Calculated properties

Compound & Space group & System & Theory & Remark & Result & observed \\
\hline
tetragonal CuIr₄ & I4/m, no. 87 & Au substitutional on Cu, 1-in-8 replacement & HSE06 & - & near-Fermi-level density of states (DOS, window half-width ≈ 0.4 eV) 0.652 states/eV per atom & - \\
CaMg8Rh4 & I4/mmm & - & LDA & - & formation enthalpy -0.35 eV per atom & - \\
triclinic Ni₄Pt₃PdFe₆ & P1, no. 1 & - & HSE06 & doubtful: the cells may be in different spin or electronic states, so their differences needn't come from the stated change & near-Fermi-level density of states (DOS, window half-width ≈ 0.4 eV) 0.357 states/eV per atom; DOS spin polarization near E_F -42.59 %; maximum spin magnetic moment on a single atom 3.353 μ_B & - \\
WPt2Ni & - & (100) film, about 10 Å thick ({110} on the underlying tetragonal axes), with Co for the outermost Ni & PBEsol & - & near-Fermi-level density of states (DOS, window half-width ≈ 0.2 eV) 0.864 states/eV per atom; DOS spin polarization near E_F -17.83 %; maximum spin magnetic moment on a single atom 1.197 μ_B & - \\
rhombohedral SnSb₂Te₄ & R3̄m, no. 166 & Pt substitutional on Sb, 1-in-8 replacement & PBEsol & doubtful: it includes the strain energy of another functional's geometry & substitution energy E_sub 0.62 eV & - \\
rhombohedral Co₄Fe & R3̄m, no. 166 & - & SevenNet-l3i5 (machine-learned potential) & without LO-TO splitting & highest-frequency Γ mode without LO–TO splitting 258 1/cm & - \\
orthorhombic PtCoWTi & Pmmm, no. 47 & Ta substitutional on Ti, 1-in-8 replacement & HSEsol & - & near-Fermi-level density of states (DOS, window half-width ≈ 0.4 eV) 0.583 states/eV per atom & - \\
tetragonal Al₄Mg₈Ba & I4/mmm, no. 139 & Au substitutional on Mg (10-fold site), 1-in-32 replacement & HSE06 & doubtful & substitution energy E_sub -1.16 eV & - \\
hexagonal CrY₃BeS₇ & P6₃, no. 173 & Br substitutional on S (site 2 of 3), 1-in-14 replacement & r2SCAN & not the ground state & theoretical maximum bandgap in the neighbourhood of the Fermi energy 0.839 eV; theoretical ε(lowest unoccupied) − ε(highest occupied) 0.451 eV & - \\
monoclinic MoHfTi₂C₄ & C2/m, no. 12 & - & r2SCAN & - & minimum distance between any two atoms 2.151 Å & - \\
trigonal ordered Ga₀.₇₅Al₀.₂₅P₀.₅Sb₀.₅ & P3m1, no. 156 & (112̄0) surface, d_slab = 4.1 Å & HSE06 & - & VBM depth below vacuum 5.81 eV & - \\
tetragonal CoRhZr₄ & I422, no. 97 & Sc substitutional on Zr, 1-in-16 replacement & PBEsol & - & substitution energy E_sub 0.06 eV & - \\
scheelite-type LuVO4 & I41/a & Y substituting for Lu, 1 in 4 & HSE06 & - & substitution energy E_sub -0.31 eV & - \\
monoclinic NpBaP₂O₈ & C2/c, no. 15 & neutral vacancy on the O sublattice (site 3 of 4), periodic cell with 48 atoms & PBEsol & - & theoretical maximum bandgap in the neighbourhood of the Fermi energy 0.304 eV; theoretical ε(lowest unoccupied) − ε(highest occupied) 0.304 eV & - \\
FrNiBr3 & P63/mmc & neutral Br-on-Ni antisite, 30-atom cell & HSE06 & - & theoretical maximum bandgap in the neighbourhood of the Fermi energy 1.702 eV; theoretical ε(lowest unoccupied) − ε(highest occupied) 1.481 eV; M_tot per cell 13 μ_B; maximum spin magnetic moment on a single atom 1.644 μ_B & - \\
orthorhombic NiPt₃La₃ & Imm2, no. 44 & (100) surface, d_slab = 4.0 Å & PBEsol & - & WF 2.85 eV & - \\
tetragonal Ti₄O₅ & I4/m, no. 87 & - & r2SCAN+D3(BJ) & - & near-Fermi-level density of states (DOS, window half-width ≈ 0.4 eV) 0.493 states/eV per atom & - \\
trigonal Al₂CuNi₃Hf₂ & P3m1, no. 156 & neutral Al on the Ni site (next to 3 Al, 4 Hf and 4 Ni), 32-atom cell, chemical potentials of the pure elements & MACE-MPA-0 (machine-learned potential) & - & defect formation energy 0.61 eV & - \\
rhombohedral Co₇Nb₃Ta₃ & R3m, no. 160 & Sn substitutional on Ta (16-fold site), 1-in-12 replacement & PBEsol & - & near-Fermi-level density of states (DOS, window half-width ≈ 0.4 eV) 1.180 states/eV per atom & - \\
orthorhombic W₂Nb & Cmmm, no. 65 & (100) surface, d_slab = 6.4 Å & HSE06 & doubtful: it includes the strain energy of another functional's geometry & E_surf 4.02 J/m² & - \\
V12AuSi3 & Pmmm & Ta substituting for V (site 4 of 5), 1 in 24 & HSE06 & - & near-Fermi-level density of states (DOS, window half-width ≈ 0.4 eV) 0.783 states/eV per atom & - \\
cubic CuPdZrMg & F4̄3m, no. 216 & (110) surface, d_slab = 9.1 Å & PBEsol & - & theoretical VBM–CBM gap 0.00 eV & - \\
perovskite LuGaO3 & Pnma & (100) surface, 5.5 Å film & PBEsol & - & E_surf 1.38 J/m² & - \\
monoclinic Al₁₂Cu₄IrAgPt₂ & Cm, no. 8 & - & BEEF-vdW & doubtful: it includes the strain energy of another functional's geometry & formation enthalpy -0.40 eV per atom & - \\
monazite-type CaSO4 & P21/c & - & PBEsol & - & formation enthalpy -2.29 eV per atom & CaSO4 (insoluble form, Cmcm): formation enthalpy = -1434.1 kJ/mol, or -2.4773 eV/atom (298 K) \\
orthorhombic Ni₄PtPd₃Co & Fmm2, no. 42 & - & HSE06 & - & theoretical VBM–CBM gap 0.00 eV & - \\
Hf2TiOs & P4/mmm & - & r2SCAN & - & near-Fermi-level density of states (DOS, window half-width ≈ 0.4 eV) 1.029 states/eV per atom & - \\
HfNb4N5 & I4/m & - & HSE06 & - & near-Fermi-level density of states (DOS, window half-width ≈ 0.4 eV) 0.253 states/eV per atom & - \\
HfRuPtSi2 & I-4m2 & (100) surface, 7.9 Å film & HISS+SOC & - & near-Fermi-level density of states (DOS, window half-width ≈ 0.2 eV) 0.364 states/eV per atom & - \\
rhombohedral Ni₂CoIrSc₄ & R3̄m, no. 166 & Ti substitutional on Sc (8-fold site), 1-in-16 replacement & r2SCAN & - & a-axis lattice constant 4.451 Å; lattice parameter c 21.78 Å; mean dopant–neighbour distance over the 8 closest atoms 2.634 Å; atomic volume change ΔΩ/Ω_0 -0.827 % & - \\
triclinic In₃BAs₂Sb₂ & P1, no. 1 & Fe substitutional on In (site 1 of 3), 1-in-12 replacement & SevenNet-l3i5 (machine-learned potential) & - & substitution energy E_sub 1.10 eV & - \\
tetragonal MnCu₂SiSe₄ & I4̄2m, no. 121 & Sb substitutional on Si, 1-in-4 replacement & SOGGA & - & M_tot per cell 19.02 μ_B; maximum spin magnetic moment on a single atom 4.179 μ_B & - \\